* gas-phase dissociation HfF4(PMe3)⁻ → HfF3(PMe3) + F⁻: ωB97M-V//ωB97X-D3(BJ) (remark: not checked against measurements; the ion is at best metastable; a dipole-bound anion wouldn't show in this basis) dissociation energy D_0 3.44 eV
* cleavage of free ZrCl4(NH3)⁺ into ZrCl3(NH3) and Cl with the charge retained on the Cl fragment: ωB97M-V//ωB97X-D3(BJ) (remark: not checked against measurements) dissociation energy D_0 7.70 eV
* gas-phase dissociation PGMEA⁺ (rearranged) → CH3CHOC(O)CH3⁺ + CH2OMe, parent molecule: 1-methoxy-2-propyl acetate: ωB97M-V//ωB97X-D3(BJ) (remark: not checked against measurements) dissociation energy D_0 1.83 eV
* gas-phase dissociation CF3CH=CHF⁻ → CHFCHCF2 + F⁻, parent molecule: (E)-1,3,3,3-tetrafluoropropene: ωB97M-V//ωB97X-D3(BJ) (remark: not checked against measurements; the ion is at best metastable) dissociation energy D_0 1.27 eV
* gas-phase dissociation ZnMe(NCO)⁻ → ZnMe + NCO⁻: ωB97M-V//ωB97X-D3(BJ) (remark: not checked against measurements) dissociation energy D_0 1.33 eV
* the gas-phase dissociation GaH(OH2)⁺ → Ga(OH2) + H⁺: ωB97M-V//ωB97X-D3(BJ) (remark: not checked against measurements) dissociation energy D_0 8.95 eV
* gas-phase dissociation SnH2(tBu)⁻ → SnH2 + tBu⁻: ωB97M-V//ωB97X-D3(BJ) (remark: not checked against measurements) dissociation energy D_0 3.30 eV
* gas-phase dissociation ReMe4⁻ → ReMe3⁻ + CH3: ωB97M-V//ωB97X-D3(BJ) (remark: not checked against measurements) dissociation energy D_0 2.84 eV
* the gas-phase dissociation ZrCp2Me2⁺ → ZrCp2Me + CH3⁺: ωB97M-V//ωB97X-D3(BJ) (remark: not checked against measurements) dissociation energy D_0 4.67 eV
* IrClBr⁺ formation from gaseous IrCl2Br⁺ by neutral loss of Cl: ωB97M-V//ωB97X-D3(BJ) (remark: not checked against measurements; a ground state's spin is unsure) dissociation energy D_0 2.73 eV
* gas-phase dissociation Pd(hfac)2⁺ → Pd(hfac)⁺ + hfac, hfac: hexafluoroacetylacetonato: ωB97M-V//ωB97X-D3(BJ) (remark: not checked against measurements) dissociation energy D_0 2.75 eV
* H⁻ formation from gas-phase HfH4⁻ by neutral loss of HfH3: ωB97M-V//ωB97X-D3(BJ) (remark: not checked against measurements) dissociation energy D_0 3.13 eV
* the gas-phase dissociation Hf(NEtMe)4⁺ → Hf(NEtMe)3 + NEtMe⁺ (rearranged): ωB97M-V//ωB97X-D3(BJ) (remark: not checked against measurements) dissociation energy D_0 2.50 eV
* the gas-phase dissociation ZnMe(OSiH3)⁻ → Zn(OSiH3)⁻ + CH3: ωB97M-V//ωB97X-D3(BJ) (remark: not checked against measurements) dissociation energy D_0 1.27 eV
* gas-phase NH3 elimination from Ag(NH3)⁺ leaving bare Ag⁺: ωB97M-V//ωB97X-D3(BJ) (remark: not checked against measurements) dissociation energy D_0 1.84 eV
* the gas-phase dissociation SnCl4(NCMe)⁺ → SnCl4⁺ + MeCN, NCMe: acetonitrile: ωB97M-V//ωB97X-D3(BJ) (remark: not checked against measurements) dissociation energy D_0 1.78 eV
* GeF⁺ formation from gaseous GeFBr⁺ by neutral loss of Br: ωB97M-V//ωB97X-D3(BJ) (remark: not checked against measurements) dissociation energy D_0 0.59 eV
* gas-phase dissociation Mg(NH2)(NEtMe)⁺ → Mg(NH2) + NEtMe⁺ (rearranged): ωB97M-V//ωB97X-D3(BJ) (remark: not checked against measurements) dissociation energy D_0 1.08 eV
* gas-phase dissociation MoCp2⁺ → MoCp + Cp⁺: ωB97M-V//ωB97X-D3(BJ) (remark: not checked against measurements) dissociation energy D_0 7.89 eV
* cleavage of free GeH3Cl⁺ into GeH2Cl and H with the charge retained on the H fragment: ωB97M-V//ωB97X-D3(BJ) (remark: not checked against measurements) dissociation energy D_0 5.96 eV
* Br atom loss from gas-phase RuCl2Br2⁻ to give RuCl2Br⁻: ωB97M-V//ωB97X-D3(BJ) (remark: not checked against measurements) dissociation energy D_0 2.09 eV
* the gas-phase dissociation Ru(EtCp)⁺ → Ru⁺ + EtCp: ωB97M-V//ωB97X-D3(BJ) (remark: not checked against measurements; unsure, as CCSD(T) disagrees; an atom's spin-orbit lowering may be too small) dissociation energy D_0 4.63 eV
* gas-phase dissociation NbO(OMe)3⁺ → Nb(OMe)3⁺ + O: ωB97M-V//ωB97X-D3(BJ) (remark: not checked against measurements) dissociation energy D_0 3.80 eV
* gas-phase dissociation SiMe2(iPr)⁺ → SiMe(iPr)⁺ + CH3: ωB97M-V//ωB97X-D3(BJ) (remark: not checked against measurements) dissociation energy D_0 4.17 eV
* gas-phase dissociation Ga(Me-amd)⁻ (rearranged) → Ga⁻ + Me-amd, Me-amd: N,N'-dimethylacetamidinato: ωB97M-V//ωB97X-D3(BJ) (remark: not checked against measurements; an atom's spin-orbit lowering may be too small; the ion is at best metastable; a dipole-bound anion wouldn't show in this basis) dissociation energy D_0 3.16 eV
* gas-phase dissociation Nb(NEt2)2⁺ (rearranged) → Nb(NEt2) + NEt2⁺ (rearranged): ωB97M-V//ωB97X-D3(BJ) (remark: not checked against measurements) dissociation energy D_0 3.29 eV
* gas-phase dissociation MoCl5(NMe3)⁺ (in loosely held pieces) → MoCl5⁺ + NMe3: ωB97M-V//ωB97X-D3(BJ) (remark: not checked against measurements; far from the other functionals) dissociation energy D_0 2.18 eV
* I⁻ formation from gas-phase CoOI2⁻ by neutral loss of CoOI: ωB97M-V//ωB97X-D3(BJ) (remark: not checked against measurements) dissociation energy D_0 2.30 eV
* cleavage of free CrOF3⁺ into CrOF2 and F with the charge retained on the F fragment: ωB97M-V//ωB97X-D3(BJ) (remark: not checked against measurements; unsure, as CCSD(T) disagrees; the double hybrid and the other functionals disagree) dissociation energy D_0 9.28 eV
* gas-phase dissociation SnF4(NCMe)⁺ (rearranged) → SnF4⁺ + MeCN, NCMe: acetonitrile: ωB97M-V//ωB97X-D3(BJ) (remark: not checked against measurements) dissociation energy D_0 3.85 eV
* gas-phase dissociation ZrF4(OH2)⁺ (in loosely held pieces) → ZrF4⁺ + H2O: ωB97M-V//ωB97X-D3(BJ) (remark: not checked against measurements; DFT may falsely share the charge between the ion's pieces) dissociation energy D_0 2.70 eV
* the gas-phase dissociation nPrSH⁻ (in loosely held pieces) → CH3CH2CH2S⁻ + H, parent molecule: 1-propanethiol: ωB97M-V//ωB97X-D3(BJ) (remark: not checked against measurements; the ion is at best metastable) dissociation energy D_0 1.09 eV